Computed values

compound; space group; method; hole effective mass (harmonic mean over directions) [m_0]; G_VRH [GPa]; aggregate Young's modulus Y (VRH) [GPa]; C11 [GPa]; C12 [GPa]
RbInTe₂; I4/mcm; PBEsol; 0.677; 10.66; 26.69; 30.57; 10.58